DFT results

crystal, case, theory, remark, lattice thermal conductivity at 300 K (1e17 defects/cm³) [W/(m K)], lattice thermal conductivity at 300 K (1e18 defects/cm³) [W/(m K)], lattice thermal conductivity at 300 K (1e19 defects/cm³) [W/(m K)], lattice thermal conductivity at 300 K (1e20 defects/cm³) [W/(m K)]
AlN, "Pt_{Al}, off-site Pt, q = -3, direction-averaged, carrier scattering not included", r2SCAN + T-matrix and Boltzmann transport, this method missed its lab check on dopants that give free carriers; the defect's scattering is probably a little low, 339, 310, 215, 76.8